Calculated properties

r²SCAN run on cubic RhNiZn2 (No. 225), neutral rhodium-site vacancy (V_Rh), 32-atom host supercell finished: mean outward relaxation of the nearest neighbours around the defect = -0.102 Å, largest displacement of a host atom = 0.102 Å
GGA-PBEsol run on monoclinic BaAu2SnSe2S2 (No. 5) finished: effective mass of electrons = 0.39 mₑ
PET-OMAD-S (machine-learned potential) run on TaNbN (P21/m), (010) surface, 6.2 Å film finished: E_surf = 2.8 J/m^2
HSE run on trigonal ordered In0.5Al0.5P0.75As0.25 (11-20) surface (No. 156), 10.1 Å slab finished: E_surf = 0.7 J/m^2
PET-OMat-S (machine-learned potential) run on trigonal ScNi2B (No. 153), palladium substitutional on nickel (Pd_Ni), site fraction 1/18 finished: substitution energy E_sub = -0.1 eV
r²SCAN run on tetragonal Nb6WPd (100) surface (No. 139), 6.9 Å slab finished: E_surf = 2.4 J/m^2
r²SCAN run on Ti3Co2Al3 (P-62m), neutral Ti vacancy, 24-atom cell finished: mean outward relaxation of the nearest neighbours around the defect = -0.029 Å, largest displacement of a host atom = 0.101 Å
GGA-PBEsol run on tetragonal HfMoN (110) surface (No. 129), 9.0 Å slab finished: electron work function = 3.8 eV